Q: What does r2SCAN+rVV10, with polar phonons by Feynman's polaron give for orthorhombic Cs3(HF2)2I (Amm2, No. 38)?
A: The effective mass of the large electron polaron is 1.293 m_e.